Simulation summary

## H-covered Si(001)-2×1, strained by −1.5% in its plane, neutral S atom on Si's site, 2.29 nm² cell
r²SCAN+rVV10 results
remark: includes a rearrangement of the surface
average S–host bond length in the topmost atomic layer: 2.30 Å
mean S–host bond length in the third atomic layer (under a dimer row): 2.27 Å